Calculated properties

an As vacancy with added F near the interface of Al2O3 on As-terminated In0.5Ga0.5As(001), 1.1 Å into the In0.5Ga0.5As from interface 1, the upper As-terminated (001) face of In0.5Ga0.5As against Al2O3
functional: r2SCAN
remark: one site in one model; one charge is only metastable; the same calculation in HSE06 missed its lab check
(+2/+1) charge transition level above the VBM of In0.5Ga0.5As: 0.46 eV
(+2/0) charge transition level above the VBM of In0.5Ga0.5As: 0.29 eV